Computed values

compound	symmetry	case	method	result	measured
orthorhombic MnRu2Se5	Pmn2_1, no. 31	-	r2SCAN+rVV10	calculated least direct gap 0.56 eV	-
tetragonal Ba2ZrMoO6	P4/mmm, no. 123	-	r2SCAN+U	net moment 0.00 μB/atom	-
CsMn2SbBr2	P222	-	r2SCAN+rVV10	energy of formation -1.02 eV/atom	-
chalcopyrite ZnGeAs2	I-42d, no. 122	-	r2SCAN+rVV10	density 5.37 g/cm³; energy above competing phases -64 meV/atom; cohesive energy 3.18 eV/atom	density 5.32 g/cm³ (chalcopyrite)
monoclinic TiBN2	P2_1, no. 4	-	r2SCAN meta-GGA	density 4.08 g/cm³; energy above competing phases 93 meV/atom; cohesive energy 6.68 eV/atom; states at Fermi level 0.21 per eV per atom	-
monoclinic Tl5Y3S12	C2, no. 5	-	HSE06 hybrid DFT	calculated least direct gap 1.04 eV	-
rhombohedral ordered AgIn0.5Al0.5O2	R-3m, no. 166	-	r2SCAN meta-GGA	volume 12.3 Å³/atom	-
LiCdBi	Pnma	-	r2SCAN+rVV10	shear modulus 9 GPa; Young's modulus 26 GPa	-
trigonal Zr3O	P-31m, no. 162	(10-11) slab	r2SCAN meta-GGA	surface energy 1.95 J/m2	-
Ba3SbAs	Pnma	-	r2SCAN+rVV10	density 4.62 g/cm³; energy above competing phases 31 meV/atom; cohesive energy 3.80 eV/atom	-
tetragonal Cu3CdAs4	I-42m, no. 121	compare: mixture	RPBE against the same mixture relaxed again	energy in RPBE above the mixture of its competing phases 266 meV per atom	-
monoclinic InTaS4	P2/m, no. 10	-	r2SCAN+rVV10	calculated least direct gap 0.52 eV	-
tetragonal Fe2RuAl3	P4/mmm, no. 123	double counting: fixed, bands: r2scan, kelvin: 600	r2SCAN+DMFT at 600 K with a fixed double counting, paramagnetic	paramagnet's gap by DMFT 0.0 eV; paramagnet's largest lasting local moment along one axis by DMFT 0.88 μB; largest instantaneous local moment along one axis by DMFT 1.83 μB	-
monoclinic Mo2MnAlGe5	C2, no. 5	-	DFT (PBEsol)	density 8.25 g/cm³; energy above competing phases 61 meV/atom; states at Fermi level 0.07 per eV per atom	-
monoclinic Co2GaF7	P2_1/c, no. 14	-	r2SCAN+U	volume 11.5 Å³/atom	-
rhombohedral ZrTi3TaN5	R3m, no. 160	-	r2SCAN meta-GGA	net moment 0.00 μB/atom	-